Calculated properties

Within DFT (r2SCAN), Cs2Mo3As3 in P-6m2 is found to have a formation energy of -0.44 eV per atom. Within DFT (r2SCAN), a neutral Cu monovacancy in Sc4CuS2 in P6_3/mmc is found to have a change of the net moment by a vacancy of 0.00 μB. the Ti5Si3C(0001) surface in P6_3/mcm was studied in DFT (r2SCAN), where its surface energy equals 2.24 J/m². Within DFT (r2SCAN), Ba4Au7(BF4)F28 in P1 is found to have a formation energy of -2.27 eV per atom. the Rb2Sn2O3(0001) surface in R-3m was studied in r²SCAN+rVV10 (remark: may be polar), where its surface energy equals 0.56 J/m². Within r²SCAN+rVV10, the N2S3O5(111) surface in P2_1/c is found to have a surface energy of 0.17 J/m². Ta3In in Pm-3n was studied in DFT-PBEsol, where its volume equals 18.2 Å³ per atom. HfSn2O6 in Pnnm was studied in DFT-PBEsol, where its bulk modulus equals 201 GPa. Within DFT (r2SCAN), the (20-1) surface of Y3Au4Al7 in C2/m is found to have a work function of 4.23 eV. Within r²SCAN+rVV10, Ca3Zn3Te2O12 garnet is found to have a formation energy of -2.16 eV per atom. Zn4In2O7 in P63/mmc was studied in DFT (r2SCAN), where its shear modulus equals 48 GPa and its Young's modulus equals 130 GPa. Sr3Ru2O9 in P-1 was studied in DFT (r2SCAN), where its shear modulus equals 30 GPa and its Young's modulus equals 77 GPa. Within an optimally tuned hybrid with spin-orbit coupling, MgSn2O5 in Cmcm is found to have a calculated band gap of 4.63 eV. In2Ge2O7 in Fd-3m was studied in derived from a search for surface states (r²SCAN), where its share of the crystal's semilocal gap that the face keeps equals 84 %. Within DFT (r2SCAN), a neutral Bi monovacancy in LiBiMgO4 in Imma (Bi-rich growth conditions) is found to have a formation energy of 6.95 eV. Within DFT (r2SCAN), the Mn2Ga3(210) surface in P4/m is found to have a work function of 4.53 eV.